Simulation summary

PBEsol run on hafnium platinum silicide (HfPtSi₂) (No. 26) finished: length of lattice vector a = 3.082 Å, unit-cell parameter b = 6.804 Å, cell length c = 6.116 Å, density ρ = 11.13 g/cc, average nearest-neighbour interatomic distance = 2.541 Å, smallest interatomic separation = 2.462 Å
r2SCAN run on TiZrCN (R3m), B substituting for C (next to 3 Ti and 3 Zr), 1 in 8 finished: length of lattice vector a = 3.185 Å, cell length c = 31.02 Å, ⟨d_NN⟩ (dopant site, 6-fold coordination) = 2.276 Å, per-atom volume change ΔV/V_0 = 0.735 %
rev-vdW-DF2 run on SiSe₂ (No. 15), As incorporated on the Se sublattice, 1/24 substitution finished: length of lattice vector a = 11.17 Å, unit-cell parameter b = 5.911 Å, cell length c = 5.900 Å, ⟨d_NN⟩ (dopant site, 2-fold coordination) = 2.370 Å, per-atom volume change ΔV/V_0 = -0.461 %
PBE run on Ta2Si (I4/mcm) finished: length of lattice vector a = 6.195 Å, cell length c = 5.087 Å, density ρ = 13.27 g/cc, average nearest-neighbour interatomic distance = 2.611 Å, smallest interatomic separation = 2.544 Å; vs observed: a = 6.157, c = 5.04 Å (CuAl2 type), density 13.5 g/cm³ (C16, calculated from lattice constants)
PBEsol run on GaAlAsSb (P3m1), Zn substituting for Ga (site 1 of 4), 1 in 12 finished: length of lattice vector a = 4.146 Å, cell length c = 27.56 Å, ⟨d_NN⟩ (dopant site, 4-fold coordination) = 2.534 Å, per-atom volume change ΔV/V_0 = -0.374 %
PBE run on Ti-Co-Ga compound TiCoGa₅ (No. 123) finished: length of lattice vector a = 4.086 Å, cell length c = 6.523 Å
LDA run on Ag-Al compound AgAl₅ (No. 10), B incorporated on the Al sublattice (next to 1 Ag and 11 Al), 1/30 substitution finished: length of lattice vector a = 4.812 Å, unit-cell parameter b = 2.891 Å, cell length c = 6.794 Å, ⟨d_NN⟩ (dopant site, 12-fold coordination) = 2.785 Å, per-atom volume change ΔV/V_0 = -0.705 %
PBEsol run on Au, (111) thin film, slab thickness of about 7 Å finished: length of lattice vector a = 2.902 Å, average nearest-neighbour interatomic distance = 2.875 Å, out-of-plane distance between the outermost atoms = 4.673 Å
PBE run on lanthanum iridium arsenide (LaIr₂As₂) (No. 67) finished: length of lattice vector a = 6.123 Å, unit-cell parameter b = 6.131 Å, cell length c = 10.12 Å
PBEsol run on GeS (No. 160) finished: length of lattice vector a = 3.759 Å, cell length c = 9.404 Å
PBE run on lead tin selenide (PbSnSe₂) (No. 166) finished: length of lattice vector a = 4.333 Å, cell length c = 21.25 Å, density ρ = 6.979 g/cc, average nearest-neighbour interatomic distance = 3.049 Å, smallest interatomic separation = 3.032 Å
PBEsol run on CoNiGeSi (No. 26) finished: length of lattice vector a = 3.218 Å, unit-cell parameter b = 5.821 Å, cell length c = 5.233 Å, density ρ = 7.398 g/cc, average nearest-neighbour interatomic distance = 2.283 Å, smallest interatomic separation = 2.270 Å
LDA run on Si₃CGe₂ (No. 119), Sb incorporated on the Ge sublattice, 10% Sb substitution finished: length of lattice vector a = 3.613 Å, ⟨d_NN⟩ (dopant site, 4-fold coordination) = 2.496 Å, per-atom volume change ΔV/V_0 = 1.739 %
PBEsol run on molybdenum nickel silicide (MoNiSi) (No. 216), Ga incorporated on the Si sublattice, 12.5% Ga substitution finished: length of lattice vector a = 5.549 Å, ⟨d_NN⟩ (dopant site, 4-fold coordination) = 2.460 Å, per-atom volume change ΔV/V_0 = 0.513 %
PBEsol run on InAl₃P₃As (No. 8) finished: length of lattice vector a = 6.885 Å, unit-cell parameter b = 3.976 Å, cell length c = 13.20 Å, density ρ = 3.394 g/cc, average nearest-neighbour interatomic distance = 2.400 Å, mean bond length at the In site for 4-fold coordination = 2.503 Å
PBE run on gallium phosphide (GaP), Mg incorporated on the Ga sublattice, 1/16 substitution finished: length of lattice vector a = 5.522 Å, ⟨d_NN⟩ (dopant site, 4-fold coordination) = 2.488 Å, per-atom volume change ΔV/V_0 = 0.994 %
PBE run on hafnium zirconium silicide (HfZrSi₂) (No. 26) finished: length of lattice vector a = 3.797 Å, unit-cell parameter b = 5.285 Å, cell length c = 6.957 Å, density ρ = 7.754 g/cc, average nearest-neighbour interatomic distance = 2.600 Å, smallest interatomic separation = 2.474 Å
r2SCAN+D3(BJ) run on Sn₄S₃Se₅ (No. 1), Bi incorporated on the Sn sublattice (site 3 of 4), 1/8 substitution finished: length of lattice vector a = 3.793 Å, unit-cell parameter b = 6.567 Å, cell length c = 12.80 Å, ⟨d_NN⟩ (dopant site, 6-fold coordination) = 2.774 Å, per-atom volume change ΔV/V_0 = 1.264 %
PBE run on LiGaSe2 (R3m) finished: length of lattice vector a = 4.055 Å, cell length c = 20.38 Å, density ρ = 4.027 g/cc, average nearest-neighbour interatomic distance = 2.411 Å, smallest interatomic separation = 2.316 Å; vs observed: LiGaSe2 (Pna21): density 4.24 g/cm³ (single crystal, calculated from X-ray cell)
PBE run on indium arsenide (InAs) finished: length of lattice vector a = 6.189 Å, density ρ = 5.317 g/cc, average nearest-neighbour interatomic distance = 2.680 Å, mean bond length at the As site for 4-fold coordination = 2.680 Å; vs observed: a = 6.058 Å (cubic), density 5.71 g/cm³ (sphalerite)
PBE run on CrC (Fm-3m) finished: length of lattice vector a = 4.102 Å; vs observed: a = 4.03 Å (NaCl type)
PBE run on Pb₃SeTe₂ (No. 164) finished: length of lattice vector a = 4.551 Å, cell length c = 11.16 Å
PBE+D3(BJ) run on indium gallium telluride (InGaTe₂) (No. 187), Cd incorporated on the In sublattice, 1/8 substitution finished: length of lattice vector a = 4.198 Å, cell length c = 16.57 Å, ⟨d_NN⟩ (dopant site, 4-fold coordination) = 2.785 Å, per-atom volume change ΔV/V_0 = -1.375 %
r2SCAN run on GeSi3 (P3m1), P substituting for Si (next to 1 Ge and 3 Si), 1 in 27 finished: length of lattice vector a = 3.874 Å, cell length c = 6.347 Å, ⟨d_NN⟩ (dopant site, 4-fold coordination) = 2.377 Å, per-atom volume change ΔV/V_0 = -0.482 %